Calculated properties

ordered PbZr0.5Ti0.5O3 (space group Pmm2), +1.6% biaxial strain in the (001) plane | SevenNet-l3i5+D3(BJ) (machine-learned potential) | mean atomic volume: 14 A^3/atom
Sr2TiNbO6 (space group P4/mmm), -3% biaxial strain in the (001) plane, other dimensions held | r2SCAN+rVV10 | theoretical energy band gap: 0.0 eV
Li4CuCoO4 (space group P2/m) | MACE-MPA-0 (machine-learned potential) (remark: without LO-TO splitting) | highest phonon wavenumber at q = 0 (without LO–TO splitting): 549 1/cm
InB3N4 (space group Pmm2) | PBE+D3(BJ) | mean atomic volume: 11 A^3/atom